Calculated properties

crystal, space group, system, method, remark, electron affinity [eV]
tetragonal double perovskite Ba2YTaO6, -, "(100) facet, thickness t = 8.9 Å", PBEsol, -, 2.2
Se8 Sn3 Te1, R-3m, "2D sheet, 1 monolayer", HSE06+D3(BJ), doubtful: this k-mesh is coarse for a metal, 5.0
Cl2 Mo1 O2, Pmc21, "2D sheet, 1 monolayer", LAK, -, 5.9
LuSeO3Cl, Pnma, "(010) surface, 10.2 Å film", r2SCAN, -, 2.9
F8 Ge2 Sn1, -, "neutral V(F) defect (site 1 of 3) in a sheet, 33-atom supercell", LDA, doubtful, 5.6
H1 O1 S1 Y1, P21/m, "(010) facet, thickness t = 5.8 Å", r2SCAN+D3(BJ)-ATM, -, 2.0
Sb6S4Se2Te3, -, "neutral S-on-Se antisite (3-fold site) in a sheet, 30-atom cell", r2SCAN, doubtful, 4.3
Br1 Cl2 Cs3, P-3m1, "(10-10) facet, thickness t = 12.8 Å", PBEsol+D3(BJ), -, 1.1
sodium indium iodide NaIn2I3, Immm, "(001) facet, thickness t = 21.5 Å", r2SCAN, -, 3.3
CaHI, -, "Sr substituting for Ca in a sheet, 12.5% Sr", HSE12, -, 2.2
Mg2SSe, I-42d, "(110) surface, 8.2 Å film", PBEsol, -, 3.4
KTlCdSnTe4, I222, "(001) surface, 12.7 Å film", r2SCAN, -, 4.2
ordered InGaSe2.5Te0.5, Cm, "2D sheet, 2-layer slab", r2SCAN+D4, doubtful, 6.0
As1 Sb1 Sr3, Pmmn, "(100) facet, thickness t = 9.5 Å", r2SCAN, -, 2.4
calcium tin bromide CaSn2Br6, C2/m, "2D sheet, 2-layer slab", rVV10, -, 4.2
Se2 Te1 Y2, Immm, "(100) facet, thickness t = 8.4 Å", PBEsol, -, 3.6
Ce1 Sb1 Te1, -, "(001) slab, approx. thickness 9 Å, S instead of the outermost Te", HSE06, doubtful, 4.6
niobium rhenium selenide Nb3ReSe8, Cm, "2D sheet, 1 monolayer", rVV10, -, 5.4
scandium selenide ScSe2, C2/m, "(001) facet, thickness t = 20.9 Å", HISS, -, 4.1
barium thallium antimonide BaTlSb, P63mc, "(11-20) facet, thickness t = 9.7 Å", HISS+SOC, -, 2.6
ZrTi2Se6, C2/m, "sheet, 1 layer", r2SCAN+D3(BJ)-ATM, -, 5.4
SrAu2SnS4, I222, "(100) surface, 9.7 Å film", r2SCAN, -, 3.9
calcium silver sulfide CaAg2S2, P-3m1, "(10-11) facet, thickness t = 9.5 Å", LDA, -, 3.9
tin nitride SnN2, Pa-3, "(001) facet, thickness t = 5.1 Å", r2SCAN, -, 3.9